Calculated properties

Within r²SCAN molecular dynamics, one impact of a neutral 25 eV H atom on bare MgO(100) (incident along the normal, on a line that passes 1.09 Å from O at the top and 1.11 Å from Mg at the top, slab at 0 K) (remark: one trajectory, not a mean) is found to have a projectile–Mg d_min over the whole run of 0.80 Å, a projectile–O d_min over the whole run of 0.99 Å, an energy of the most energetic Mg recoil in the target of 1.80 eV and an energy of the most energetic O recoil in the target of 0.16 eV. Al_Sn in inverse spinel SnZn2O4 in P4_122, no. 91 was studied in DD-RSH-CAM (remark: this method missed its lab check), where its most positive stable charge state equals 1 e and its lowest thermodynamically stable charge state equals -1 e.